## Fe7Ga in Fm-3m
DFT (r2SCAN) results
volume: 12.2 A^3/atom

## Cs2N3I in P4/mbm
hybrid DFT (HSE06) results
volume: 31.3 A^3/atom

## Nb2CrMn in Fm-3m, +1% uniaxial strain along [001]
DFT (PBEsol) results
volume: 14.2 A^3/atom

## AuHg2BSe2S2 in Pmn21
hybrid DFT (HSE06) results
volume: 22.6 A^3/atom

## Cu4AlGaS6 in Cm, (001) plane strained biaxially by +2.4%
r2SCAN+D4 results
volume: 18.5 A^3/atom

## La3RhZn2 in P4/mmm
PET-MAD-S 1.6 (machine-learned potential) results
volume: 24.8 A^3/atom

## KAg3HfSe4 in P-43m
r2SCAN+D3(BJ)-ATM results
volume: 29.7 A^3/atom

## Rb3AuI2 in I4/mmm
MS1 results
volume: 50.6 A^3/atom

## WRuIr2 in I4/mmm
DFT (r2SCAN) results
volume: 14.4 A^3/atom

## Sc2ZnAl in Cmmm
r2SCAN+SOC results
volume: 18.8 A^3/atom

## Mg3Pt6CoNi2 in C2/m
DFT (PBEsol) results
volume: 13.9 A^3/atom

## Ba4Se3Te in I4/mmm, uniaxial strain ε = +1% along [110]
PET-MAD-S 1.6+D3(BJ) (machine-learned potential) results
volume: 37.8 A^3/atom